At the r²SCAN level, RbPdAuCl4 [P4/mmm] shows an atomic volume of 33.1 Å^3/atom. According to r²SCAN, delafossite CoPdO2 [R-3m] has an atomic volume of 10.2 Å^3/atom. According to r²SCAN+rVV10, Rb2CuRhCl6 [Fm-3m] has an atomic volume of 22.7 Å^3/atom. At the r²SCAN level, YPtGe (yttrium platinum germanide) [Pnma] shows an atomic volume of 19.4 Å^3/atom.